First-principles data

Compound & Space group & System & Functional & Remark & Result \\
\hline
single Bi atom adsorbed on the Cl-passivated Si(100)-2×1 surface with one Cl per dimer atom & - & - & DFT (PBEsol) & the same calculation in r2SCAN+rVV10 missed its lab check on barriers; the adatom is metastable, as it's lower once it enters or rearranges the surface & lowest-barrier direction's hop activation energy 0.025 eV; adatom migration barrier for hopping in the second most favorable direction 0.045 eV \\
additional nickel atom in an amorphous SiBCN matrix containing 8% hydrogen & - & Fermi level at mid-gap & HSE06 on r2SCAN geometries & not checked against measurements; the glass is a bond-switching model; the guest binds to a flaw of the glass in some cells & most stable charge state 0.00 e \\
InGaZnO4 (amorphous, quench rate = 3 K/ps) & - & O atom (bonded to 2 Ga and 1 Zn; 3.54 Å from the defect) at an O vacancy (charge +2; the missing O was bonded to 2 In and 2 Zn; nearest metals Zn at 2.1 Å, In at 2.2 Å, In at 2.3 Å, Zn at 2.5 Å and Ga at 2.7 Å) & LAK on r2SCAN geometries & such values missed their lab check; a learned potential made the glass; includes a lasting rearrangement of the glass & C_Q(¹⁷O) 5.15 MHz \\
SiO2(101) (α-cristobalite), 4.9 nm⁻² single silanols + 4.9 nm⁻² added HCl & - & one impact of a neutral 25 eV Ar atom, incident along the normal, on a line that passes 1.69 Å from H 0.7 Å above the top and 1.79 Å from O at the top, slab at 0 K, at the moment of the greatest force on the projectile & RPBE on r2SCAN geometries & not checked against measurements; one trajectory, not a mean & potential energy relative to the slab at rest and the projectile at infinity 14.83 eV \\
(-111)-oriented monoclinic HfO2 after surface hydroxylation (2.3 × 10¹⁴ terminal and 2.3 × 10¹⁴ bridging OH groups/cm²) & - & C atom (in a molecule with no bond to the surface; bonded to 3 C and Ru; one of 2 alike) of intact adsorbed Ru(EtCp)2, coverage 0.76 per nm² & r2SCAN ΔSCF on r2SCAN+rVV10 geometries & not checked against measurements & core-level C 1s binding-energy shift (relative to C bonded to 3 C and Ru in gaseous Ru(EtCp)2) -0.22 eV; initial-state part of the C 1s shift (relative to C bonded to 3 C and Ru in gaseous Ru(EtCp)2) 0.56 eV; final-state (screening) part of the C 1s shift (relative to C bonded to 3 C and Ru in gaseous Ru(EtCp)2) -0.78 eV \\
GaAlSb2 & P-4m2 & interstitial O, an ordered alloy, with the pure elements as reservoirs & hybrid DFT (HSE06) & a lower state may be missing; not checked against measurements & energy of defect formation with the Fermi level at the gap centre -1.76 eV; equilibrium charge state for a mid-gap Fermi level 0.00 e; formation energy at the VBM for charge state 0 -1.76 eV; formation energy at the VBM for charge state -2 -0.19 eV \\
TS1 of aqueous Si-N scission by OH⁻ (silicon nitride modeled as the cluster Si(NH2)2(OH)-NHSiH3) & - & 6 further explicit waters, etchant at 1 mol/L, associative path; at this point: Si-O forms and H transfer & ωB97M-V/SMD//B3LYP-D4 & - & WBI(Si–N_leaving) 0.75; IAO charge on the central Si atom 1.76 e; IAO charge q(N) of the leaving atom -1.18 e; WBI of the forming Si–O bond 0.21 \\
third transition state in the aqueous cleavage of the Si-Si bond of SiH(SiH3)2-SiH3 (a cluster model of silicon) by F⁻ & - & 1 further explicit water, etchant at 1 mol/L, associative path; at this point: Si-O forms and H transfer & B3LYP-D4/C-PCM & - & r(Si–Si_leaving) 4.494 Å; magnitude of the imaginary vibrational frequency 907 cm-1; Si-O distance (forming bond) 2.066 Å; attack angle relative to the bond to the leaving group 36 deg \\
TiC & Fm-3m & Ga_C defect & DFT (r2SCAN) & - & net Bader charge of gallium -0.52 e; local magnetic moment on Ga 0 Bohr magnetons; V_rel 11.8 Å^3; nearest Ga–Ti separation 2.38 Å; nearest Ga–C separation 3.07 Å \\
near-interface regular oxygen atom, a-HfO2 on a-In2O3 & - & 0.0 Å into the amorphous HfO2 from interface 1, total charge +1, reaction: O-H → H on another O, sought towards the channel's middle & HISS & one path at one site in one model; the top is that of the reactants' approach, before the bond breaks; not checked against measurements & forward activation energy 0.13 eV; energy of the transition state relative to the final state 0.88 eV \\
chd(ads) → cyclo[CH2CHCHCHCHCH](ads) + H(ads) on Cl-precovered Ru(0001) (5.9 Cl per nm²) & - & 1.02 nm² cell, chd: 1,3-cyclohexadiene & optB88-vdW//rev-vdW-DF2 & the same calculation in rev-vdW-DF2 missed its lab check on clean surfaces' barriers & intrinsic activation energy of the surface step, from the adsorbed reactant 0.24 eV; reverse activation barrier from the separately adsorbed products 0.56 eV; ETS(covered) − ETS(clean), both relative to the gas phase 1.31 eV \\
intermediate of the gas-phase ligand exchange Ir(Me-amd)(CO)2 + Si2H6 → IrH(CO)2 + CH3NC(CH3)N(CH3)SiH2SiH3 & - & singlet, whose only reacting bonds are the old Ir-N and the new Ir-H; Me-amd: N,N'-dimethylacetamidinate & ωB97X-D3(BJ) & - & Si-N bond distance (bond that forms during the reaction) 3.10 Å; Mayer bond order (MBO) of the Si–N bond created during the reaction 0.02 \\
2H-MoTe2 (P63/mmc) with Sb on 2.08% of the Te sites (5.4×10²⁰ cm⁻³) & - & bulk layered crystal, periodic array of neutral dopants, at the undoped r2SCAN+rVV10 lattice, no spin-orbit coupling & TASK on r2SCAN+rVV10 geometries & the same calculation in HSE06 missed its lab check; the sampled k-points may miss some valleys & blue shift of the absorption edge 0.009 eV \\
a-In–Ga–Zn–O with cation ratio In:Ga:Zn = 1:4:1 & - & Ga atom (bonded to 4 O; 3.77 Å from the defect) at interstitial H (charge +1; as a hydroxyl; nearest metals Ga at 2.3 Å, Ga at 2.6 Å, In at 2.7 Å, Zn at 3.0 Å and Ga at 3.2 Å) & DFT (r2SCAN) & not checked against measurements; a learned potential made the glass; without the cell's charged background, about 0.2 eV higher per unit of positive charge; with the core hole its sign may differ & Ga 1s binding energy shift in the initial-state approximation, relative to the Ga mean in the pristine film -0.02 eV; initial-state gallium 1s core-electron binding energy minus that of the same atom without the defect 0.08 eV \\
the reaction CO* → C* + O* on Mo(110) precovered with 2.3 acac per nm² & - & 1.75 nm² cell, acac: acetylacetonate & r2SCAN+rVV10//rev-vdW-DF2 & the same calculation in rev-vdW-DF2 missed its lab check on clean surfaces' barriers; the layer has a lower arrangement that the search missed & intrinsic activation energy of the surface step, from the adsorbed reactant 0.92 eV; reverse activation barrier from the separately adsorbed products 2.97 eV \\
a-In–Ga–Zn–O with cation ratio In:Ga:Zn = 10:1:1 & - & In atom (bonded to 6 O at 2.02 to 2.36 Å), defect-free, quenched sample 5 & HSE06 on r2SCAN geometries & such values missed their lab check, which had only other elements; a learned potential made the glass & ¹¹⁵In C_Q -330 MHz \\
Si–Si bond cleavage in the SiGe cluster model Si(OH)3-Si(SiH3)2GeH3 by F⁻ in aqueous solution & - & 3 further explicit waters, etchant at 1 mol/L, associative path & ωB97M-V/SMD//B3LYP-D4 & this method missed its lab check; the change with temperature is unreliable & activation free energy at 80 °C (largest rise from the reactants or any earlier minimum) 49.0 kJ mol⁻¹; log10 k (Eyring, per bond, k in s⁻¹, 80 °C, 1 M etchant) 5.6 \\
aqueous cleavage of the Si-N bond of Si(NHSiH3)2(NH2)-NH2 (a cluster model of silicon nitride) by the HO2⁻ anion with its O-O bond intact & - & 3 further explicit waters, etchant at 1 mol/L, associative path & PBE0-D3(BJ)/SMD//B3LYP-D4 & this method missed its lab check; ωB97M-V's Si-N barriers are far below those from measured etch rates & activation free energy at 25 °C (largest rise from the reactants or any earlier minimum) 38.5 kJ mol⁻¹; log10 k (Eyring, per bond, k in s⁻¹, 25 °C, 1 M etchant) 6.1 \\
ZrO2 (polar orthorhombic, No. 29) doped with La and V on 9.38% and 9.38% of the cation sites respectively & - & stress-free, one quasi-random Zr26La3V3O64 cell, uniform polarization reversal with oxygen crossing the cation planes, through Pbcm & r2SCAN+rVV10 & this method missed its lab check; the polar phase is strongly distorted; real films switch at far lower fields & Ec,int from the path's maximum slope, forward direction 20.2 MV/cm; ideal coercive field from the steepest point of the switching energy profile, backward 13.1 MV/cm \\
ZrS2-supported PtSSe layer (Se-Pt-S bottom to top) under the AbC AbC → AbC BcA sliding transition & - & sites lettered from the bottom, anions in capitals, strained to a common lattice & optB86b-vdW & not checked against measurements & lattice constant 3.639 Å; change in the vacuum-to-vacuum electric potential difference, top minus bottom 25.3 mV; switchable 2D sheet polarization (half the size of the change in dipole per area normal to the plane) 0.112 pC/m \\
MoC & P-6m2 & Cd on C's site, rich limits set by the pure elements or spontaneous vacancies, ignoring other compounds & DFT (r2SCAN) & not checked against measurements & solution energy of Cd under Mo-rich conditions, relative to bulk Cd 9.32 eV; solution energy of Cd under C-rich conditions, relative to bulk Cd 9.75 eV \\
Cl_O defect in a-In-Ga-Zn-O with a cation ratio of In:Ga:Zn = 1:3:2 & - & at an O site originally bonded to Ga at 1.79 Å, Zn at 1.94 Å, Zn at 2.10 Å, In at 2.41 Å & hybrid DFT (HSE06) & a learned potential made the glass; not checked against measurements; one site in one model; includes a lasting rearrangement of the glass & Fermi level, counted upwards from the conduction band minimum, at which the ion takes two electrons and parts into a neutral O vacancy and a distant ion (charge +1) -0.35 eV \\
protonolysis reaction TaBr5(g) + PH3(g) → Ta(PH2)Br4(g) + HBr(g) & - & - & transition-state theory with Eckart tunneling on PW6B95-D3(BJ)//ωB97X-D3(BJ) & the same calculation in ωB97M-V missed its lab check on rates & log10 k at 100 °C (high-pressure limit, k in cm³ molecule⁻¹ s⁻¹) -25.3; log10 k at 200 °C (high-pressure limit, k in cm³ molecule⁻¹ s⁻¹) -22.8; log10 k at 300 °C (high-pressure limit, k in cm³ molecule⁻¹ s⁻¹) -21.2; log10 k at 400 °C (high-pressure limit, k in cm³ molecule⁻¹ s⁻¹) -20.0 \\
Al7BN8 & Cm & Ca_Al defect, an ordered alloy, on the 4b site with 4 N neighbours at a mean 1.90 Å, with the pure elements as reservoirs & rev-vdW-DF2 with HSE06 band edges & a lower state may be missing; not converged with the cell's size; not checked against measurements & energy of defect formation with the Fermi level at the gap centre 2.82 eV; equilibrium charge state for a mid-gap Fermi level -1 e \\